monoclinic hafnium dioxide, Sn–W defect pair (SnHf–WHf), spin-1/2 center with charge -1 and roughly C1 symmetry by PBEsol on HSE06 geometries (remark: this charge is never the stable one; may be spin-contaminated) => sum of Hf atomic spin populations 0.02 electrons, sum of O atomic spin populations 0.08 electrons, sum of Sn atomic spin populations -0.21 electrons, sum of W atomic spin populations 1.10 electrons
HZO in Pc, Sr–Ta defect pair (SrHf–TaHf), ferroelectric orthorhombic phase with alternating (001) planes of Hf and Zr, q = 0, S = 1/2, near-C1 symmetry by DD-PBE0 on HSE06 geometries (remark: this charge is never the stable one) => sum of Hf atomic spin populations -0.02 electrons, sum of O atomic spin populations 1.00 electrons, sum of Sr atomic spin populations 0.02 electrons, sum of Ta atomic spin populations 0.00 electrons, sum of Zr atomic spin populations -0.01 electrons